{"formula": "WCoNi2", "sg": "I4/mmm", "xc": "OFR2", "average DOS within approximately ±0.4 eV of the Fermi level [states/eV per atom]": 0.954}